amorphous InGaZnO₄ cooled from the melt at 3 K/ps, Ga atom (with a share of the trapped electrons; neighbours O at 1.88, 1.93 and 1.96 Å; nearest metal Zn at 2.66 Å; 1.68 Å from the defect) at an O vacancy (charge 0; the missing O was bonded to 1 Ga and 2 Zn; nearest metals Zn at 1.5 Å, Ga at 1.7 Å, Zn at 1.9 Å, Zn at 3.2 Å and Zn at 3.5 Å) by r²SCAN ΔSCF (remark: not checked against measurements; a learned potential made the glass) → core-level Ga 2p binding-energy shift (relative to its element's mean in the defect-free film) -0.67 eV